Calculated properties

Compound & System & Method & Remark & C_Q(¹¹⁵In) [MHz] & Quadrupolar asymmetry parameter η_Q \\
\hline
amorphous In-Zn oxide (In:Zn = 5:1) & In atom (bonded to 5 O; 2.32 Å from the defect) at an O vacancy holding two H (charge +2; as one H on metal and a hydroxyl; the missing O was bonded to 3 In; nearest metals In at 2.0 Å, In at 2.1 Å, In at 2.3 Å, Zn at 3.4 Å and In at 3.6 Å) & r2SCAN & such values missed their lab check, which had only other elements; a learned potential made the glass & 386 & 0.54 \\